1. GdCo3Ni2 (P6/mmm): PET-OMat-S (machine-learned potential) volume 14 Å³/atom
2. BaSrS3 (I41md): PET-OMat-S+D3(BJ) (machine-learned potential) volume 27 Å³/atom
3. AgCoAl (I4mm), (100) surface, 5.8 Å film: PBE density of states within about 0.2 eV of the Fermi level 1.101 states/eV per atom
4. hcp Cd (P63/mmc), (10-10) surface, 10.2 Å film: WC density of states within about 0.4 eV of the Fermi level 0.347 states/eV per atom
5. boron nitride (Fmm2), 2D slab, thickness of 5 layers: PBE0@PBE ionization energy 6.9 eV
6. SnSiC2 (P63mc): PBE static permittivity 12
7. Si3Ge2Sn (P3m1): HSE06 calculated widest gap near the Fermi level 0.695 eV, calculated gap between filled and empty levels 0.695 eV
8. chalcopyrite AGSe (110) (I-42d), 6.4-Å-thick slab: PBEsol+D3(BJ) (remark: doubtful: it includes the strain energy of another functional's geometry) surface energy 0.6 J/m2
9. PbSiGe2 (11-20) (R3m), 4.2-Å-thick slab: PBEsol mean distance to the nearest neighbour 2.470 Å, distance between the film's outermost nuclei 3.074 Å, shortest distance between two atoms 2.376 Å
10. AlB2-type scandium diboride: r2SCAN density of states within about 0.2 eV of the Fermi level 0.273 states/eV per atom, mean Fermi velocity 6.379 10⁵ m/s
11. Pb4SSe3 (P4/mmm), neutral Se-on-S antisite, 32-atom cell, from the pure elements: PBE (remark: doubtful: it includes the strain energy of another functional's geometry) defect formation energy -0.1 eV
12. MgCdI4, sheet: HSE06 calculated band gap 3.3 eV
13. rutile titanium dioxide (100) (P42/mnm), 11.5-Å-thick slab: revPBE (remark: doubtful: it includes the strain energy of another functional's geometry) surface energy 0.5 J/m2; vs experiment: TiO2 (rutile, P42/mnm): mean surface energy 2.2 J/m² (anhydrous surface)
14. Cd4Hg2SSe5 (P3m1), Te substituting for Se (site 5 of 5), 1 in 15: LDA substitution energy 0.4 eV
15. Ga3SbS4 (100) (I4/mmm), 8.2-Å-thick slab: PBE surface energy 0.2 J/m2
16. CuAuSn (I4/mmm), (001) surface, 19.4 Å film: LDA (remark: doubtful: it includes the strain energy of another functional's geometry) surface energy 1.0 J/m2
17. Cd6S5Se (P3m1), Ag substitutional on Cd (site 3 of 6), 16.7% Ag-doped: PBEsol+D3 (remark: doubtful) net spin moment of the cell 0.186 μB, largest spin moment on one atom 0.103 μB
18. TaSiC2 (P3m1), neutral C interstitial, 36-atom cell, from the pure elements: MACE-MPA-0 (machine-learned potential) defect formation energy 1.7 eV
19. bcc indium (001), 17.2-Å-thick slab: PBE surface energy 0.4 J/m2; vs experiment: In (I4/mmm): mean surface energy 0.63 J/m² (generally measured just below melting point)
20. hexagonal Pd2Ge (10-10) (P-62m), 11.5-Å-thick slab: SevenNet-l3i5 (machine-learned potential) surface energy 1.0 J/m2
21. OsPt4 (10-11) (R-3m), 7.1-Å-thick slab: r2SCAN work function 5.6 eV
22. Sc3GaBAl3N8 (Pm): r2SCAN energy of formation -1.4 eV/atom
23. fluorite-type barium chloride, Ca substitutional on Ba, on 1 of 8 sublattice sites: r2SCAN lattice constant a 7.260 Å, mean distance from the doped site to its 8 nearest neighbours 3.007 Å, change in volume per atom -2.971 %
24. InGaSeTe (R3m), 2D slab, 1-layer slab: r²SCAN+D3(BJ) energy of formation -0.5 eV/atom